DFT-r2SCAN gives Fe3Al5 (001) (P4/mmm, tetragonal) a surface energy of 1.35 J/m².
r²SCAN+U predicts that MgFe8Ga2TiO16 (I-42d, tetragonal) has a largest atomic magnetic moment of 3.97 μ_B, a μ0M of 0.00 T and an energy of the lowest non-ferromagnetic order relative to the ferromagnetic state of -12.2 meV per magnetic atom.
DFT-r2SCAN gives MnGeSi2N5 (P-1, triclinic) a ΔEf of -0.81 eV/atom.
DFT-r2SCAN gives CuAt (F-43m, cubic) a ΔEf of 0.01 eV/atom.
DFT-r2SCAN gives Ca3MoO5 (P-1) a volume of 13.1 Å^3/atom.
r²SCAN+rVV10 gives Si2CO2 (P1, triclinic) a volume of 13.5 Å^3/atom.
DFT-HSE06 predicts that CaCl2 (Pbcn) has a calculated E_gap of 7.11 eV. Measurements on CaCl2 (Pnnm) find a band gap of 10.5 eV (single crystal, XPS and quantum yield).
DFT-r2SCAN predicts that RuOs2O6 (P4_2/mnm, tetragonal) has a spin polarization P of the electric current (P < 0 for minority spin) of 3 %.
DFT-r2SCAN gives Zn3BN3 (P3, trigonal) a volume of 12.1 Å^3/atom.
DFT-r2SCAN predicts that NaLiRuNbO6 (Pc) has a shear modulus μ of 75 GPa and a Young's modulus (Y) of 188 GPa.
r²SCAN+U+rVV10 predicts that MnFe6In4AlO18 (Amm2, orthorhombic) has a ΔEf of -1.91 eV/atom.
r²SCAN+U gives Ruddlesden-Popper Ca2MnO4 (I4_1/acd, tetragonal) a total magnetic moment per atom of 0.00 μB/atom.
DFT-r2SCAN gives Zr16N15 (Im-3m, cubic) a volume of 12.4 Å^3/atom.
DFT-r2SCAN gives Ni2N (P4/mmm, tetragonal) a volume of 9.3 Å^3/atom.
r²SCAN+DMFT at 600 K with a fixed double counting, paramagnetic predicts that V2Pd4Au (C2/m, monoclinic) (double counting: fixed, bands: r2scan, kelvin: 600) has a DMFT spectral gap in the paramagnetic state of 0.0 eV, a largest screened local moment along one axis from paramagnetic DMFT of 1.14 μ_B and a largest equal-time local moment ⟨m_z²⟩^(1/2) from dynamical mean-field theory (DMFT) of 2.22 μ_B.
DFT-r2SCAN gives Y2IrGe (P2_1/m, monoclinic) a volume of 22.4 Å^3/atom.